DFT results

bare diamond(100), with symmetric dimers (2×1), B atom (in BCl2; bonded to 2 Cl, and to C of the surface) of reacted BCl3 (split into BCl2 (on C) and Cl (on C)), coverage 0.99 per nm²
functional: PBEsol ΔSCF on r2SCAN+rVV10 geometries
remark: not checked against measurements; other products may be lower; less sure, as electrons probably drifted into a level that the hole pulls down
B 1s CLS relative to B coordinated to 3 Cl in an isolated BCl3 molecule: -2.49 eV

one Ar atom on free-standing graphene with a divacancy rebuilt as three pentagons and three heptagons
functional: HSE06-D3(BJ) on r2SCAN+rVV10 geometries
remark: r2SCAN+rVV10 missed its lab check on the few such cases measured; bonds of the sheet break open; the path crosses beside the opening; partly strain, at r2SCAN+rVV10's lattice constant
energy of the penetration transition state with respect to the free gas: 20.99 eV
penetration barrier relative to the physisorption minimum: 21.08 eV